{"compound": "MnHf5As4", "space_group": "C2/m", "method": "SevenNet-l3i5 (machine-learned potential)", "remark": "doubtful: the cell and its end members may not have kept one structure", "energy of mixing ΔE_mix (reference states: Mn3As2 and Hf3As2, both in space group C2/m) [meV atom⁻¹]": -80.94}